Simulation summary

rutile stannic oxide (space group P4<sub>2</sub>/mnm), oxygen-site sulfur, net spin 0 μB at charge +2 and 1 μB at charge +1, in a metastable form at charge +2 | HISS (remark: one charge is never the lowest (negative U); a lower electronic state was found; such values missed their lab check) | E(q = +2, R<sub>eq</sub> of q = +1) − E(q = +2, R<sub>eq</sub> of q = +2) 2.76 eV
monoclinic hafnia, indium-lutetium pair (In<sub>Hf</sub>–Lu<sub>Hf</sub>), net spin 0 μB at charge 0 and 1 μB at charge -1 | DD-r2SCAN (remark: one charge is never the lowest (negative U); such values missed their lab check) | E(q = -1, R<sub>eq</sub> of q = 0) − E(q = -1, R<sub>eq</sub> of q = -1) 4.39 eV
sapphire (aluminum oxide), oxygen-site fluorine, net spin 1 μB at charge 0 and 0 μB at charge -1 | hybrid DFT (HSE06) (remark: one charge is never the lowest (negative U); it has rearranged away from the named sites; from an extrapolated curve; such values missed their lab check) | E(q = -1, R<sub>eq</sub> of q = 0) − E(q = -1, R<sub>eq</sub> of q = -1) 1.97 eV
m-zirconium dioxide, zirconium-site strontium, net spin 0 μB at charge 0 and 1 μB at charge -1, in a metastable form at charge -1 | DD-r2SCAN (remark: one charge is never the lowest (negative U); such values missed their lab check) | E(q = -1, R<sub>eq</sub> of q = 0) − E(q = -1, R<sub>eq</sub> of q = -1) 3.96 eV
diamond cubic silicon (space group Fd-3m), gold-chromium pair (Au<sub>Si</sub>–Cr<sub>i</sub>), net spin 2 μB at charge +1 and 3 μB at charge 0 | HISS (remark: may be a broken-symmetry spin state; such values missed their lab check) | E(q = +1, R<sub>eq</sub> of q = 0) − E(q = +1, R<sub>eq</sub> of q = +1) 0.09 eV | Huang-Rhys parameter for charge state +1, from the relaxed geometry of charge state 0 3.2 | accepting-mode phonon energy ħΩ for charge state +1, along the +1/0 configuration coordinate 29 meV | E(q = 0, R<sub>eq</sub> of q = +1) − E(q = 0, R<sub>eq</sub> of q = 0) 0.09 eV | Huang-Rhys parameter for charge state 0, from the relaxed geometry of charge state +1 3.2 | accepting-mode phonon energy ħΩ for charge state 0, along the +1/0 configuration coordinate 30 meV
wurtzite aluminum nitride (space group P6<sub>3</sub>mc), aluminum-site titanium, net spin 0 μB at charge +1 and 1 μB at charge 0 | DD-r2SCAN (remark: such values missed their lab check) | E(q = +1, R<sub>eq</sub> of q = 0) − E(q = +1, R<sub>eq</sub> of q = +1) 0.91 eV | Huang-Rhys parameter for charge state +1, from the relaxed geometry of charge state 0 11 | accepting-mode phonon energy ħΩ for charge state +1, along the +1/0 configuration coordinate 78 meV | E(q = 0, R<sub>eq</sub> of q = +1) − E(q = 0, R<sub>eq</sub> of q = 0) 0.91 eV | Huang-Rhys parameter for charge state 0, from the relaxed geometry of charge state +1 12 | accepting-mode phonon energy ħΩ for charge state 0, along the +1/0 configuration coordinate 72 meV
4H-silicon carbide, sulfur-carbon pair (S<sub>C</sub>–C<sub>i</sub>), on the quasi-cubic site of C, net spin 1 μB at charge +3 and 0 μB at charge +2, in a metastable form at charge +2 | DD-r2SCAN (remark: the pair isn't bound at some charges; such values missed their lab check) | E(q = +3, R<sub>eq</sub> of q = +2) − E(q = +3, R<sub>eq</sub> of q = +3) 0.85 eV | Huang-Rhys parameter for charge state +3, from the relaxed geometry of charge state +2 22 | accepting-mode phonon energy ħΩ for charge state +3, along the +3/+2 configuration coordinate 37 meV | E(q = +2, R<sub>eq</sub> of q = +3) − E(q = +2, R<sub>eq</sub> of q = +2) 0.69 eV | Huang-Rhys parameter for charge state +2, from the relaxed geometry of charge state +3 13 | accepting-mode phonon energy ħΩ for charge state +2, along the +3/+2 configuration coordinate 51 meV
c-indium(III) oxide, oxygen-site selenium, net spin 0 μB at charge +4 and 1 μB at charge +3 | DD-r2SCAN (remark: it has rearranged away from the named sites; one charge is never the lowest (negative U); such values missed their lab check) | E(q = +4, R<sub>eq</sub> of q = +3) − E(q = +4, R<sub>eq</sub> of q = +4) 2.18 eV | Huang-Rhys parameter for charge state +4, from the relaxed geometry of charge state +3 59 | accepting-mode phonon energy ħΩ for charge state +4, along the +4/+3 configuration coordinate 35 meV | accepting-mode phonon energy ħΩ for charge state +3, along the +4/+3 configuration coordinate 23 meV
alpha-quartz silicon dioxide (space group P3<sub>2</sub>21), boron-copper pair (B<sub>Si</sub>–Cu<sub>i</sub>), net spin 0 μB at charge 0 and 1 μB at charge -1 | DD-r2SCAN (remark: one charge is never the lowest (negative U); such values missed their lab check) | E(q = 0, R<sub>eq</sub> of q = -1) − E(q = 0, R<sub>eq</sub> of q = 0) 3.29 eV | Huang-Rhys parameter for charge state 0, from the relaxed geometry of charge state -1 84 | accepting-mode phonon energy ħΩ for charge state 0, along the 0/-1 configuration coordinate 36 meV | accepting-mode phonon energy ħΩ for charge state -1, along the 0/-1 configuration coordinate 33 meV | PL band width W(0 K) for hole capture by the -1 state 0.77 eV
C (carbon) (space group Fd-3m), aluminum-vacancy complex (Al<sub>C</sub>–V<sub>C</sub>), net spin 0 μB at charge +1 and 1 μB at charge 0 | DD-r2SCAN (remark: such values missed their lab check) | E(q = +1, R<sub>eq</sub> of q = 0) − E(q = +1, R<sub>eq</sub> of q = +1) 0.18 eV | Huang-Rhys parameter for charge state +1, from the relaxed geometry of charge state 0 2.5 | accepting-mode phonon energy ħΩ for charge state +1, along the +1/0 configuration coordinate 72 meV | E(q = 0, R<sub>eq</sub> of q = +1) − E(q = 0, R<sub>eq</sub> of q = 0) 0.18 eV | Huang-Rhys parameter for charge state 0, from the relaxed geometry of charge state +1 2.3 | accepting-mode phonon energy ħΩ for charge state 0, along the +1/0 configuration coordinate 77 meV
cubic gallium(III) phosphide, phosphorus-site vacancy, net spin 0 μB at charge +3 and 1 μB at charge +2 | DD-r2SCAN (remark: one charge is never the lowest (negative U); such values missed their lab check) | E(q = +3, R<sub>eq</sub> of q = +2) − E(q = +3, R<sub>eq</sub> of q = +3) 0.44 eV | Huang-Rhys parameter for charge state +3, from the relaxed geometry of charge state +2 30 | accepting-mode phonon energy ħΩ for charge state +3, along the +3/+2 configuration coordinate 14 meV | E(q = +2, R<sub>eq</sub> of q = +3) − E(q = +2, R<sub>eq</sub> of q = +2) 0.36 eV | Huang-Rhys parameter for charge state +2, from the relaxed geometry of charge state +3 26 | accepting-mode phonon energy ħΩ for charge state +2, along the +3/+2 configuration coordinate 13 meV
A-type lanthana, oxygen-site nitrogen, net spin 0 μB at charge +7 and 1 μB at charge +6, in a metastable form at charge +7 | hybrid DFT (HSE06) (remark: it has rearranged away from the named sites; a lower electronic state was found; one charge is never the lowest (negative U); an unsure charge correction; one charge would lose its carrier to a band; such values missed their lab check) | E(q = +7, R<sub>eq</sub> of q = +6) − E(q = +7, R<sub>eq</sub> of q = +7) 1.36 eV | Huang-Rhys parameter for charge state +7, from the relaxed geometry of charge state +6 38 | accepting-mode phonon energy ħΩ for charge state +7, along the +7/+6 configuration coordinate 32 meV | E(q = +6, R<sub>eq</sub> of q = +7) − E(q = +6, R<sub>eq</sub> of q = +6) 1.63 eV | Huang-Rhys parameter for charge state +6, from the relaxed geometry of charge state +7 43 | accepting-mode phonon energy ħΩ for charge state +6, along the +7/+6 configuration coordinate 35 meV
diamond-cubic germanium, arsenic-phosphorus pair (As<sub>Ge</sub>–P<sub>Ge</sub>), net spin 1 μB at charge +1 and 0 μB at charge 0, in a metastable form at charge 0 | DFT (r2SCAN) (remark: the pair isn't bound at some charges; from an extrapolated curve; such values missed their lab check) | E(q = 0, R<sub>eq</sub> of q = +1) − E(q = 0, R<sub>eq</sub> of q = 0) 0.07 eV | Huang-Rhys parameter for charge state 0, from the relaxed geometry of charge state +1 5.8
tetragonal SrTiO3 (space group I4/mcm), Ag on Ti's site, net spin 0 μB at charge +1 and 1 μB at charge 0 | DD-r2SCAN (remark: the same atoms are lower as another defect; one charge is never the lowest (negative U); depends on the cell's size; may include a distortion of the host itself; such values missed their lab check) | E(q = +1, R<sub>eq</sub> of q = 0) − E(q = +1, R<sub>eq</sub> of q = +1) 0.99 eV | Huang-Rhys parameter for charge state +1, from the relaxed geometry of charge state 0 20 | accepting-mode phonon energy ħΩ for charge state +1, along the +1/0 configuration coordinate 41 meV | E(q = 0, R<sub>eq</sub> of q = +1) − E(q = 0, R<sub>eq</sub> of q = 0) 1.13 eV | Huang-Rhys parameter for charge state 0, from the relaxed geometry of charge state +1 22 | accepting-mode phonon energy ħΩ for charge state 0, along the +1/0 configuration coordinate 44 meV
sphalerite zinc(II) selenide, zinc-site vacancy, net spin 0 μB at charge 0 and 1 μB at charge -1, in a metastable form at charge -1 | DFT (r2SCAN) (remark: the spin is unsure; one charge would lose its carrier to a band; such values missed their lab check) | E(q = -1, R<sub>eq</sub> of q = 0) − E(q = -1, R<sub>eq</sub> of q = -1) 2.07 eV
rutile titania (space group P4<sub>2</sub>/mnm), titanium-site cobalt, net spin 2 μB at charge +1 and 1 μB at charge 0 | DD-r2SCAN (remark: one charge is never the lowest (negative U); the same atoms are lower as another defect; depends on the cell's size; from an extrapolated curve; such values missed their lab check) | E(q = +1, R<sub>eq</sub> of q = 0) − E(q = +1, R<sub>eq</sub> of q = +1) 1.09 eV | Huang-Rhys parameter for charge state +1, from the relaxed geometry of charge state 0 36